First-principles data

1. (100) half-Heusler MgPtSb surface [F-43m, No. 216]: r2SCAN meta-GGA γ_surf 1.1 J m-2
2. Sr7MnRu8F48 [P1, No. 1]: r2SCAN meta-GGA (remark: the magnetic order is undecided) magnetic moment per atom 0.2 μB per atom
3. NiAuIn2 [P-3m1, No. 164]: r²SCAN+rVV10 computed band gap Eg 0.0 eV
4. (100) La2Pd2O5 surface [P42/m, No. 84]: r2SCAN meta-GGA γ_surf 1.2 J m-2
5. (101) fct CoPt surface, sites: 1: RPA, on RPBE's structures ΔE_O* (RPA) 0.56 eV
6. NaCdGeAs2 [P-1, No. 2]: r2SCAN meta-GGA shear modulus μ 12 GPa, modulus of elasticity 32 GPa
7. La2Ni [C2/m, No. 12]: r2SCAN meta-GGA compression modulus 33 GPa
8. Pd14AgSn [P4/mmm, No. 123]: r2SCAN meta-GGA E_form -0.1 eV atom⁻¹